Computed values

RbInO2 (R-3m)
functional: GGA-PBEsol
calculated band gap: 2.18 eV